Calculated properties

HSE06 ΔSCF on r2SCAN+rVV10 geometries run on amorphous InGaZnO4 with 6.9 OH per nm², N atom (bonded to 2 H and N; accepting an H bond from O) of intact adsorbed N2H4, coverage 0.86 per nm² (remark: not checked against measurements; one small patch, and a learned potential made the glass; the surface is metastable, as it has a lower form) finished: core-level N 1s binding-energy shift (relative to N bonded to 2 H and N in gaseous N2H4) = -1.06 eV
optB88-vdW//r2SCAN+rVV10 run on methylated a-SiO₂ (SiOCH model) with 2.8 Si-CH₃ and 1.4 OH per nm², reaction O-H* + AlCl3 → O-AlCl2* + HCl, surface cell area 1.45 nm² (remark: not checked against measurements; one patch of a glass that a learned potential made; the slab may have a lower form) finished: reaction energy (from the separated reactants to the adsorbed products) = -0.85 eV, reaction energy (from the separated reactants to the separated products) = -0.36 eV, desorption energy of the gaseous product = 0.49 eV